Simulation summary

formula  space group  system  functional  result
TaMo2SeS5  Cm, monoclinic  -  rev-vdW-DF2  E_form -1.03 eV/atom
Sr2Zn4Ga3Ge  C222, orthorhombic  neutral antisite Ga on the Zn sublattice (site 1 of 3), supercell size: 30 atoms  GGA-PBEsol  density of electronic states g(E) within roughly 0.4 eV on either side of the Fermi level 0.324 states/eV per atom